First-principles data

Formula & Symmetry & Case & Functional & Remark & Result \\
\hline
3R-MoSeS & - & point defect F$_\text{Se}$ & r²SCAN+rVV10 with HSE06 band edges & - & zero-phonon energy for electron capture at a centre of charge +1 0.71 eV; d$_{FC}$ (electron capture, initial charge state +1) 0.25 eV; average vibrational quantum for electron capture by a centre of charge +1 23 meV; Huang–Rhys factor S (lower bound, electron capture, q = +1) 10.7; classical barrier for electron capture by multiphonon emission at a center of charge +1 0.22 eV; free-to-bound emission peak (radiative electron capture, initial q = +1) 0.47 eV \\
tetragonal BeCu$_2$SiS$_4$ & I-42m, No. 121 & point defect Cr$_\text{Cu}$ & r²SCAN with HSE06 band edges & further charges may be stable & zero-phonon energy for electron capture at a centre of charge +1 1.73 eV; d$_{FC}$ (electron capture, initial charge state +1) 0.19 eV; average vibrational quantum for electron capture by a centre of charge +1 52 meV; Huang–Rhys factor S (lower bound, electron capture, q = +1) 3.7; classical barrier for electron capture by multiphonon emission at a center of charge +1 3.12 eV; free-to-bound emission peak (radiative electron capture, initial q = +1) 1.54 eV \\
orthorhombic Cu$_2$AgPS$_4$ & Pmn2$_1$, No. 31 & point defect Cl$_\text{S}$, Wyckoff site 4b, x = 0.22, y = 0.66, z = 0.63, growth conditions minimizing the defect formation energy & r²SCAN with HSE06 band edges & - & formation energy at the VBM for charge state +1 0.40 eV; formation energy at the VBM for charge state 0 1.36 eV; formation energy at the VBM for charge state -1 2.47 eV \\
Sc4TeS2 & Cmcm & (001) surface, ending in half a plane of ScTe over Sc & r2SCAN & - & tensile surface stress τ averaged over in-plane directions 0.6 N/m \\
rhombohedral ZnYPO & R-3m, No. 166 & - & r²SCAN with HSE06 band edges & - & p-type doping limit above the VBM -0.68 eV; n-type doping limit (E$_{CBM}$ − E$_F$) 0.67 eV \\
monoclinic HfCu$_2$Te$_2$Se & C2/m, No. 12 & point defect Mg$_\text{Cu}$, most favourable growth environment for this defect, position 4i, (x, y, z) = (0.05, 0, 0.16) & r²SCAN with HSE06 band edges & - & midgap formation energy 1.27 eV \\
rhombohedral Ru$_3$HfBa$_4$O$_{12}$ (0001) & R-3m, No. 166 & top layer Ru, then Ba, from the bulk band edges & r2SCAN & - & ionization potential 4.15 eV \\
monoclinic ZrO$_2$ & - & Ge$_\text{Zr}$-Sc$_\text{Zr}$ pair & r2SCAN & - & E$_{rel}$ (lowest found at r = 4.56 Å, q = -1, zero at the nearest pair) 0.08 eV \\
triclinic MoVCrO$_7$ (010) & P-1, No. 2 & top layer O, then CrO$_2$, from the bulk band edges & HSE06 & - & ionization potential 7.93 eV \\
Gd3MnAlS7 & P63 & (12-30) surface, ending in 2 S over S, from the bulk band edges & r2SCAN & - & ionization potential 5.98 eV \\
hexagonal RhLa$_2$Si$_3$ (20-21) & P6/mmm, No. 191 & top layer RhSi$_3$, then 4 La & r2SCAN & - & surface energy per unit area 1.17 J/m2 \\
tetragonal PbTe$_3$ (111) & P4/mmm, No. 123 & top layer PbTe, then 2 Te and, on the other side, top layer 2 Te, then PbTe & r²SCAN+rVV10 & - & mean surface energy γ 0.33 J/m2; mean surface stress (f$_{xx}$ + f$_{yy}$)/2 (tension positive) -0.3 N/m \\
Ga0.756Al0.244Sb & F-43m & random alloy & HSE06 & - & band gap from the valence band maximum to the conduction band edge at L 1.21 eV; band gap from the valence band maximum to the conduction band edge near k = (0.39, 0.39, 0.39) 1.30 eV; band gap from the valence band maximum to the conduction band edge near k = (0.89, 0, 0) 1.47 eV \\
trigonal Zn$_4$MgO$_5$ (11-20) & P3m1, No. 156 & top layer Zn4MgO5, then Zn4MgO5 & r2SCAN & - & calculated surface gap 1.46 eV \\
hexagonal Nb$_3$AsTe$_3$ (11-20) & P6$_3$/m, No. 176 & top layer Te, then Nb, NbTe (out of NbTe$_2$) and NbTe$_2$ & r2SCAN & - & work function 3.60 eV \\
Ca2Zr3O8 & C2/m & Cl on O's site, site 4i at 0.4 0 0.57 & r²SCAN with HSE06 band edges & further charges may be stable & number of unpaired electrons per defect of charge +1 0.00; number of unpaired electrons per defect of charge 0 1 \\